Computed values

Within r2SCAN, the 13 non-hydroxyl O atoms (those within 4 Å of the defect) at interstitial H (charge -1; as a hydroxyl; nearest metals Zn at 2.4 Å, Zn at 2.4 Å, Zn at 2.5 Å, In at 2.7 Å and Ga at 2.8 Å) in a-InGaZnO4 (remark: not checked against measurements; a learned potential made the glass; metals trap two of the electrons, and in HSE06 such forms are almost never as stable as charge +1; includes a lasting rearrangement of the glass; without the cell's charged background, about 0.2 eV higher per unit of positive charge) is found to have a mean initial-state O 1s core-level shift (CLS) in binding energy vs. the same atoms without the defect of 0.00 eV.

The Ge_Si-Ge_Si complex in alpha-quartz silicon(IV) oxide (charge 0, atom: O with 2 Ge at 1.74 Å, 1.7 Å from the defect) was studied in PBEsol ΔSCF on r²SCAN geometries (remark: such values missed their lab check), where its O 1s core-level shift (CLS) referenced to the ideal bulk crystal equals -0.26 eV.

Within HISS, the In_Si defect in elemental silicon-I (net spin moment: 1 μB for charge 0, 0 μB for charge -1) (remark: such values missed their lab check) is found to have an effective phonon energy at charge 0, 0/-1 configuration coordinate of 24 meV, an E_rel (q = -1, from the q = 0 geometry) of 0.17 eV, a S (q = -1, from the q = 0 geometry) of 5.8, an effective phonon energy at charge -1, 0/-1 configuration coordinate of 30 meV and a PL band width W(0 K) for electron capture by the 0 state of 0.17 eV.

Within ωB97X-D3(BJ), gaseous Mn(OH)2⁺ (quintet, cation of: dihydroxomanganese) is found to have a center–ligand internuclear distance R(Mn–O) of 1.703 Å and an O–Mn–O angle of 120 degrees.

Within HSE06, the Rh_Si defect in beta-trisilicon tetranitride [P6_3/m] (lowest-energy configuration for each charge state) (remark: the supercell may bias an open shell's anisotropy; a doubtful electronic state; not checked against measurements) is found to have a formation energy change ΔE_form of the defect in charge state 0 for a -1.5% hydrostatic change in cell volume of 137 meV, a formation energy change ΔE_form of the defect in charge state 0 for a +1.5% hydrostatic change in cell volume of -142 meV, an E_form(ε_biax = +2%) − E_form(ε_biax = 0), (001) plane, q = 0 of -335 meV, a change in defect formation energy at -1% strain under uniaxial stress along [100] for charge state 0, most favorable orientation of -27 meV and a change in defect formation energy at +1% strain under uniaxial stress along [100] for charge state 0, most favorable orientation of -157 meV.

the reaction CHCHC(O)CCHC* → CCHC(O)CCHC* + H* on Mo(110) was studied in rev-vdW-DF2, where its C-H bond length in the transition state (breaking bond) equals 1.53 Å, its rigid-slab imaginary frequency at the first-order saddle point, given as a positive number equals 1104 cm⁻¹, its net atomic Bader charges summed over the adsorbate in the transition state equals -3.09 e and its zero-point energy contribution to the forward activation barrier equals -0.14 eV.

gaseous FeI2 (name: iron diiodide) was studied in ωB97X-D3(BJ), where its center–ligand internuclear distance R(Fe–I) equals 2.463 Å and its I–Fe–I angle equals 180 degrees.

the gas-phase dissociative electron attachment e⁻ + TeH(NHMe) → Te(NHMe) + H⁻ was studied in B2GP-PLYP-D3(BJ)//ωB97X-D3(BJ) (remark: not checked against measurements), where its E_th (thermochemical, 0 K) equals 1.94 eV.